First-principles data

Formula; Space group; Case; Functional; Calculated electronic gap between occupied and empty levels [eV]
Ba2ZrPdO6; Fm-3m; V substituting for Zr, 1 in 4; WC; 0.000